Within r2SCAN-D4//ωB97X-D3(BJ), the gas-phase dissociation Ge(SiCl3)Cl3 → GeCl3 + SiCl3 (remark: not checked against measurements) is found to have a bond dissociation energy at 0 K of 2.67 eV. Within scalar-relativistic MP2, the Na–Os pair (neutral atoms, isolated) (lowest state identified, atoms colliding head-on, vs. initial relative kinetic energy) (remark: not checked against measurements; lacks spin-orbit coupling, which matters here) is found to have a distance of closest approach r0 at E = 1 eV of 2.002 Å, a distance of closest approach r0 at E = 3 eV of 1.823 Å, a distance of closest approach r0 at E = 10 eV of 1.537 Å, a distance of closest approach r0 at E = 30 eV of 1.271 Å and a distance of closest approach r0 at E = 100 eV of 0.997 Å. Within HSE06 on r2SCAN geometries, the Fd-3m silicon host with nitrogen impurities at 3.12% occupancy of the Si site (1.5×10²¹ cm⁻³) (neutral dopants in a periodic supercell, lattice constants fixed at the undoped r2SCAN values, 3m site symmetry, without SOC) (remark: not checked against measurements; another form is close in energy, and other methods may prefer it) is found to have an energy shift of the lowest minority-spin split CBM level relative to the undoped host of -0.141 eV, a spectral weight (SW) of the lowest-energy minority-spin level arising from CBM splitting of 57 %, a minority-spin CB edge shift (doped − undoped), second-lowest split level of 0.380 eV and a spectral weight of the second-lowest CBM-derived level (minority spin) of 32 %. Within DFT-r2SCAN, copper (space group Fm-3m, No. 225) (stretched along [111] with all other stress components relaxed to a constant 4 GPa hydrostatic pressure, stress and strain in excess of their hydrostatic values) (remark: past the first instability in r2SCAN) is found to have a lateral strain in the [1-10] direction at 22.5% elongation of -3.1 %, a lateral strain in the [1-10] direction at 25% elongation of -3.3 %, a lateral strain in the [1-10] direction at 27.5% elongation of -3.5 % and a lateral strain in the [1-10] direction at 30% elongation of -3.7 %.